Q: What does GW (G₀W₀@r²SCAN) give for Sn3Ge3Se5Te in No. 99 ((001) in-plane biaxial strain of +1.6%)?
A: The computed min. direct gap is 0.600 eV.

Task: estimate the HSE06+D3 result for Kr in Fm-3m.
Answer: computed electronic band gap 8.64 eV
Experiment gives Kr (solid) a band gap of 11.6 eV (between occupied and unoccupied single-particle bands).

Task: estimate the B3LYP result for Mg2SnGe2O8 in No. 12.
Answer: computed electronic band gap 4.98 eV

Q: What does HSE06+D3(BJ) give for C4Cl3CoO4Ge in R3 (on the lattice of C4Cl3CoO4Si)?
A: The bulk modulus B0 is 9 GPa.

Task: estimate the GGA-PBEsol result for Li2MgI4 in No. 65 (remark: without LO-TO splitting).
Answer: highest optical phonon frequency at Γ 303 cm^-1

Q: What does HSE give for ordered In0.2Sc0.8N in No. 87?
A: The computed min. direct gap is 2.527 eV.

Task: estimate the r²SCAN result for VO2 (vanadium dioxide) in No. 225.
Answer: Debye temperature (elastic) 694.5 K
In experiments on VO2 (phase not stated), the Debye temperature is 750 K (150 to 300 K, calorimetric, heat capacity).

Task: estimate the GGA-PBEsol result for Mo3RuIrPt in No. 38 (+2.4% [001] uniaxial strain, lateral dimensions fixed).
Answer: electronic DOS in a window of about ±0.4 eV centered on the Fermi energy 0.802 states/eV per atom and σ_uniaxial (tensile > 0) 10.60 GPa

Task: estimate the LDA (VWN) result for Nb3W2 in No. 139.
Answer: electronic DOS in a window of about ±0.2 eV centered on the Fermi energy 0.807 states/eV per atom

Task: estimate the optB88-vdW result for ordered Ba0.5Sr0.5LaNO in No. 160 (R3m ordered phase, 30% dissimilar pairs).
Answer: computed electronic band gap 0.15 eV

Q: What does HSE12 give for RuNb2Cr2N5 in No. 44?
A: The computed electronic band gap is 0.00 eV.

Q: What does r²SCAN give for Y3ScS4 in Pm-3m?
A: The volume per atom is 20.3 Å³/atom.

Q: What does vdW-DF2 give for AgSnSb in P3m1?
A: The volume per atom is 30.2 Å³/atom.

Q: What does HSE give for ordered Ta1.5Nb0.5WAg in No. 25 (at 12 GPa)?
A: The computed electronic band gap is 0.00 eV.

Q: What does r²SCAN+rVV10 give for VSn2S3Te2Se in No. 8 (remark: doubtful)?
A: The electronic DOS in a window of about ±0.2 eV centered on the Fermi energy is 0.290 states/eV per atom.

Q: What does GW (G₀W₀@PBEsol) give for ordered In0.5Ga0.5S0.5Se0.5 in No. 31?
A: The computed min. direct gap is 2.312 eV.